Computed values

At the the study of adsorption in HSE06+D4 (starting from r2SCAN's structures) level, Al2ZnSiAs4 (102) (I-42m) (slab: large) shows an adsorption energy ΔE_H calculated with HSE06+D4 of -0.18 eV.
At the the study of adsorption in HSE06+D4 (starting from r2SCAN's structures) level, Ga10Ru12Ta3Ge (001) (Amm2) (remark: on one of two sides that nearly tie) shows an adsorption energy ΔE_H calculated with HSE06+D4 of -0.32 eV and a hydrogen adsorption energy minus CO adsorption energy from HSE06 with the D4 dispersion correction of 0.30 eV.
According to the study of adsorption in HSE06+D4 (starting from r2SCAN's structures), In2Mo2TiC2 (0001) (P63/mmc) has an adsorption energy ΔE_H calculated with HSE06+D4 of -0.07 eV.
According to the study of adsorption in HSE06+D4 (starting from r2SCAN's structures), the (100) surface of W5ReSi12 (Cmmm) has an adsorption energy ΔE_H calculated with HSE06+D4 of -0.85 eV, an adsorption energy ΔE_Cl calculated with HSE06+D4 of -1.42 eV and an E_ads(H) − E_ads(Cl) (HSE06+D4) of 0.57 eV.